Calculated properties

| Compound | Space group | Functional | Electronic DOS in a window of about ±0.2 eV centered on the Fermi energy [states/eV per atom] |
|---|---|---|---|
| NbCu2Al3 | P4/mmm | r²SCAN+SOC | 0.349 |